Computed values

α-sodium ferrite, (11-20) surface plane, film thickness 4.6 Å | DFT-PBE (remark: not the ground state) | average DOS within approximately ±0.2 eV of the Fermi level: 0.361 states/eV per atom | spin polarisation near the Fermi level: 0.78 % | maximum local spin moment: 2.881 Bohr magnetons
Ga$_3$Ti, (100) thin film, ≈8 Å thick, Ga → Ge substitution at the outermost Ga sites | DFT-r2SCAN | average DOS within approximately ±0.2 eV of the Fermi level: 0.440 states/eV per atom
AlAg (R-3m), (11-20) surface plane, film thickness 8.8 Å | DFT-PBEsol | average DOS within approximately ±0.2 eV of the Fermi level: 0.412 states/eV per atom
L12 Ir$_3$Sc | DFT-PBE | average DOS within approximately ±0.2 eV of the Fermi level: 1.012 states/eV per atom | avg. Fermi velocity v$_F$: 4.042 10⁵ m/s
Ag2CuSn (Pmn21) | DFT-r2SCAN | average DOS within approximately ±0.2 eV of the Fermi level: 0.255 states/eV per atom
NiFe$_2$Ru (P4/mmm) | DFT-r2SCAN | average DOS within approximately ±0.2 eV of the Fermi level: 1.206 states/eV per atom | avg. Fermi velocity v$_F$: 2.144 10⁵ m/s | spin polarisation near the Fermi level: -24.72 % | maximum local spin moment: 3.027 Bohr magnetons
LaCuCoGe2 (I-4m2), (100) surface, 4.1 Å film | DFT-PBEsol | average DOS within approximately ±0.2 eV of the Fermi level: 0.639 states/eV per atom
WC-type niobium nitride, (11-20) surface plane, film thickness 14.8 Å | DFT (LDA) | average DOS within approximately ±0.2 eV of the Fermi level: 0.358 states/eV per atom
WNbS$_3$Se (C2/m), free-standing 2D crystal, 1 ML | PBE+D3(BJ) | average DOS within approximately ±0.2 eV of the Fermi level: 0.564 states/eV per atom
RuAl (ruthenium aluminide) (P2$_1$3) | optB88-vdW | average DOS within approximately ±0.2 eV of the Fermi level: 0.735 states/eV per atom
LiZrTa (P63/mmc), (10-10) surface, 16.5 Å film | r²SCAN+D3(BJ) | average DOS within approximately ±0.2 eV of the Fermi level: 0.705 states/eV per atom
ZrCuSiP (P4/nmm), (100) surface, 7.1 Å film | DFT-r2SCAN | average DOS within approximately ±0.2 eV of the Fermi level: 0.453 states/eV per atom